DFT results

formula & space group & system & method & result \\
\hline
Sc3Si & Pnma & - & DFT (r2SCAN) & DOS at E$_F$ 0.55 per eV per atom \\
Mn$_5$B$_2$As & I4/mcm & - & DFT (r2SCAN) & average Mn Bader charge 0.56 e; average B Bader charge -0.87 e; average As Bader charge -1.06 e \\
Nb$_2$ScRb$_3$O$_8$ & P$\bar{3}$m1 & - & r2SCAN shifted to the HSE06 gap & energy at which direct absorption first reaches 1 per micrometre 5.76 eV; theoretical absorption onset energy minus bandgap 0.14 eV; energy at which direct absorption first reaches 10 per micrometre 6.19 eV; optical absorption coefficient for vertical transitions at a wavelength of 589 nm 0.00 per μm; ideal PCE at 0.5 μm absorber thickness (direct transitions only) 0.0 % \\
Ba8P5H & I-4 & - & r2SCAN+rVV10 & m$_e$* (DOS) 1.9 m₀; conduction band effective density of states N$_c$ at room temperature 6.6e+19 per cm³; energy separation between the two lowest conduction bands 0.01 eV; effective hole mass 1.8 m₀; valence-band density-of-states effective mass 4.1 m₀; effective density of states at the valence band edge at room temperature 2.1e+20 per cm³ \\
beta-TiBr3 & P63/mcm & - & r2SCAN+U+rVV10 shifted to the HSE06 gap & long-wavelength refractive index 2.08; electronic dielectric constant 4.34; n(589 nm) 2.19; birefringence in the long-wavelength limit 0.171; refractive-index anisotropy at 589 nm 0.211; energy at which direct absorption first reaches 1 per micrometre 2.50 eV \\
NiCuNa$_2$F$_6$ & P2$_1$/c & - & r2SCAN+U & energy above the convex hull 7 meV per atom; volumetric mass density 4.10 g/cm3 \\
AlCuAg$_2$ & P4mm & - & DFT (r2SCAN) & n(Ag 4d) per atom summed over filled states 9.8; DOS-weighted average of E − E$_F$ over occupied Ag 4d states -5.21 eV; n(Cu 3d) per atom summed over filled states 9.8; DOS-weighted average of E − E$_F$ over occupied Cu 3d states -3.55 eV; n(Al 3p) per atom summed over filled states 2.7; DOS-weighted average of E − E$_F$ over occupied Al 3p states -4.18 eV \\
CoNa6S4 & P63mc & - & DFT (r2SCAN) & Bader volume averaged over Na sites 9.9 Å³; Bader volume averaged over Co sites 12.9 Å³; Bader volume averaged over S sites 39.5 Å³ \\
Ni5O8 & R-3m & - & hybrid DFT (HSE06) & maximum magnitude of the atomic-sphere moment μ(Ni) 1.70 μ_B \\
Hf3Au2Al4 & C2/m & - & DFT (r2SCAN) & N_5d(E$_F$) of Hf in states/(eV·Hf atom) 0.82; N_5d(E$_F$) of Au in states/(eV·Au atom) 0.12; N_3p(E$_F$) of Al in states/(eV·Al atom) 0.16 \\
AsN & C2/m & - & hybrid DFT (HSE06) & theoretical bandgap energy 2.27 eV \\
Pt$_3$Li$_2$Sb$_2$ & R3m & - & DFT (r2SCAN) & theoretical band gap including spin-orbit coupling 0.00 eV \\
Co2ZrAl & Fm-3m & - & DFT (r2SCAN) & largest sphere-integrated spin magnetisation 1.26 μ_B \\
Mg$_2$CaTeO$_6$ & R3 & - & DFT (r2SCAN) & volume per atom 11.7 Å^3/atom \\
ScNaCs$_2$H$_6$ & Fm$\bar{3}$m & - & r2SCAN shifted to the HSE06 gap & long-wavelength refractive index 1.76; electronic dielectric constant 3.11; n(589 nm) 1.81; constringence 20; energy at which direct absorption first reaches 1 per micrometre 4.22 eV; theoretical absorption onset energy minus bandgap 0.01 eV \\
La6RhO12 & R-3 & - & r2SCAN shifted to the HSE06 gap & long-wavelength refractive index 2.47; electronic dielectric constant 6.08; n(589 nm) 2.88; birefringence in the long-wavelength limit 0.078; refractive-index anisotropy at 589 nm 0.656; energy at which direct absorption first reaches 1 per micrometre 1.54 eV \\
Bi$_2$ZnPt$_7$P$_2$ & I4/mmm & - & DFT (r2SCAN) & bulk elastic modulus 151 GPa \\
C$_{21}$H$_{14}$NOP & P2$_1$ & - & r2SCAN+rVV10 & energy separation between the two highest valence bands 0.07 eV \\
NpPbTl$_2$Cl$_8$ & P2/m & - & r2SCAN+U & theoretical minimum direct energy gap 1.55 eV; theoretical band gap including spin-orbit coupling 1.47 eV \\
PuBaCs$_2$O$_6$ & Fm$\bar{3}$m & - & DFT (r2SCAN) & theoretical bandgap energy 0.58 eV \\
La$_2$CaSe$_4$ & Cmcm & - & r2SCAN+rVV10 & average Ca Bader charge 1.55 e; average La Bader charge 1.85 e; average Se Bader charge -1.31 e \\
AlBiCaO$_4$ & Cmcm & - & DFT (r2SCAN) & Bi quadrupolar coupling constant C$_Q$ (absolute value) 310 MHz; highest nuclear quadrupole resonance frequency of bismuth 50.9 MHz; V$_{zz}$(Al) 2.79 ×10²¹ V/m²; EFG asymmetry parameter η at the Al site 0.28; Al quadrupolar coupling constant C$_Q$ (absolute value) 9.90 MHz; highest nuclear quadrupole resonance frequency of aluminum 2.93 MHz \\
Zn$_3$Pt$_{12}$Co & P4/mmm & - & DFT (r2SCAN) & V$_{zz}$(Co) -2.73 ×10²¹ V/m²; EFG asymmetry parameter η at the Co site 0.00; Co quadrupolar coupling constant C$_Q$ (absolute value) 27.8 MHz; highest nuclear quadrupole resonance frequency of cobalt 5.95 MHz \\
Pt$_5$La$_6$ & C2/m & - & DFT (r2SCAN) & ε″ (interband, 0.5 eV) 58; ε″ (interband, 0.75 eV) 32; ε″ (interband, 1 eV) 31; ε″ (interband, 1.25 eV) 31; ε″ (interband, 1.5 eV) 31; ε″ (interband, 2 eV) 13 \\
PdNdSb$_2$ & P4/nmm & 121Sb Mössbauer parameters & DFT (r2SCAN) & average Mössbauer isomer shift (IS) referenced to InSb -0.14 mm/s \\
Pu$_2$InF$_8$ & Cm & - & r2SCAN+U & minimum Pu–F interatomic distance 2.29 Å; minimum In–F interatomic distance 2.72 Å \\
Ag$_4$Ba$_3$Ge$_4$ & Immm & - & DFT (r2SCAN) & Bader volume averaged over Ba sites 27.6 Å³; Bader volume averaged over Ag sites 24.6 Å³; Bader volume averaged over Ge sites 26.4 Å³ \\
Zr$_3$Co$_2$B$_2$N$_3$ & I4/mmm & - & DFT (r2SCAN) & ε″ (interband, 3 eV) 16; ε″ (interband, 5 eV) 10 \\
Cm$_2$SBr$_4$ & C2/c & - & r2SCAN+rVV10 & electron mass parallel to the b-axis 45 m₀ \\
HgCu$_2$Br$_6$ & C2/c & - & r2SCAN+U+rVV10 & V$_{zz}$(Cu) -12.6 ×10²¹ V/m²; EFG asymmetry parameter η at the Cu site 0.04; Cu quadrupolar coupling constant C$_Q$ (absolute value) 67.1 MHz; highest nuclear quadrupole resonance frequency of copper 33.6 MHz \\
ZnRh$_2$NiC & P4/mmm & - & DFT (r2SCAN) & plasma frequency 2.21 eV; v$_F$,rms 4.40 ×10⁵ m/s; ρ·λ 47.5 ×10⁻¹⁶ Ω m²; minimum plasma frequency 2.04 eV; max. plasma freq. 2.53 eV; ρλ product along the best axis 42.6 ×10⁻¹⁶ Ω m² \\
CuCs$_2$H$_5$ & I4mm & - & DFT (r2SCAN) & m$_e$* (DOS) 1.9 m₀; conduction band effective density of states N$_c$ at room temperature 6.7e+19 per cm³; energy separation between the two lowest conduction bands 2.46 eV; effective hole mass 2.1 m₀; valence-band density-of-states effective mass 4.0 m₀; effective density of states at the valence band edge at room temperature 2e+20 per cm³ \\